Task: estimate the r²SCAN result for silver titanium fluoride (AgTiF5) (Immm, orthorhombic).
Answer: Ag-site Vzz 4.69 ×10²¹ V/m², EFG asymmetry parameter η at the Ag site 0.68, Ti-site Vzz 8.12 ×10²¹ V/m², EFG asymmetry parameter η at the Ti site 0.30, magnitude of the Ti quadrupole coupling constant 48.5 MHz and frequency of the uppermost Ti NQR line 10.3 MHz

Q: What does r2SCAN+rVV10 give for RbAg2AsS4 (I-42m, tetragonal)?
A: The As-site Vzz is 0.87 ×10²¹ V/m², the EFG asymmetry parameter η at the As site is 0.00, the magnitude of the As quadrupole coupling constant is 6.51 MHz, the frequency of the uppermost As NQR line is 3.25 MHz, the S-site Vzz is 20.5 ×10²¹ V/m² and the EFG asymmetry parameter η at the S site is 0.55.

Q: What does r²SCAN give for actinium bismuth oxide (Ac6BiO12) (R-3, rhombohedral)?
A: The Bi-site Vzz is 14.9 ×10²¹ V/m², the EFG asymmetry parameter η at the Bi site is 0.00, the magnitude of the Bi quadrupole coupling constant is 152 MHz, the frequency of the uppermost Bi NQR line is 25.4 MHz, the Ac-site Vzz is 23.3 ×10²¹ V/m² and the EFG asymmetry parameter η at the Ac site is 0.88.

Task: estimate the r²SCAN result for ordered Rb0.5Na0.5ZnP (P-3m1, trigonal).
Answer: Rb-site Vzz -7.12 ×10²¹ V/m², EFG asymmetry parameter η at the Rb site 0.00, magnitude of the Rb quadrupole coupling constant 23.0 MHz, frequency of the uppermost Rb NQR line 11.5 MHz, Na-site Vzz -0.158 ×10²¹ V/m² and EFG asymmetry parameter η at the Na site 0.00

Task: estimate the r²SCAN result for lithium niobium chloride (LiNb3Cl8) (Cmce, orthorhombic).
Answer: Li-site Vzz 0.166 ×10²¹ V/m², EFG asymmetry parameter η at the Li site 0.46, magnitude of the Li quadrupole coupling constant 0.161 MHz and frequency of the uppermost Li NQR line 0.083 MHz

Task: estimate the r²SCAN result for the Ni-Cu-Al compound Ni15CuAl4 (P4/mmm, tetragonal).
Answer: Cu-site Vzz -0.29 ×10²¹ V/m², EFG asymmetry parameter η at the Cu site 0.00, magnitude of the Cu quadrupole coupling constant 1.53 MHz and frequency of the uppermost Cu NQR line 0.764 MHz

Task: estimate the r2SCAN+U+rVV10 result for CuSbF5 (C2/c).
Answer: Cu-site Vzz -21.3 ×10²¹ V/m², EFG asymmetry parameter η at the Cu site 0.09, magnitude of the Cu quadrupole coupling constant 113 MHz, frequency of the uppermost Cu NQR line 56.8 MHz, Sb-site Vzz -30.8 ×10²¹ V/m² and EFG asymmetry parameter η at the Sb site 0.07

Task: estimate the r²SCAN result for radium strontium silicide (RaSrSi) (Pnma, orthorhombic).
Answer: Si-site Vzz -0.22 ×10²¹ V/m² and EFG asymmetry parameter η at the Si site 0.83